First-principles data

monoclinic Hf0.5Zr0.5O2 (P21/c), in-plane lattice fixed to the polar phase's (011) plane at -1% biaxial strain, most stable orientation of this phase, one Hf16Zr16O64 special quasirandom structure; DFT (PBEsol) (remark: not checked against measurements); energy relative to the polar o-phase (Pca2_1) film 3.3 meV per formula unit
t-Hf0.5Zr0.5O2:Zn (P42/nmc) with 3.12% Zn on the cation sublattice and 1.56% charge-compensating V_O on the O sublattice, in-plane lattice fixed to the polar phase's (111) plane at +2% biaxial strain, most stable orientation of this phase, one Zr16Hf15ZnO63 special quasirandom structure; r2SCAN+rVV10 (remark: this method missed its lab check; the tetragonal cell is distorted, and is tetragonal only on average); energy relative to the polar o-phase (Pca2_1) film 11.0 meV per formula unit